DFT results

## Ca1 S2 Sc1 (R-3m, #166)
r²SCAN results
formation energy: -2.2 eV atom⁻¹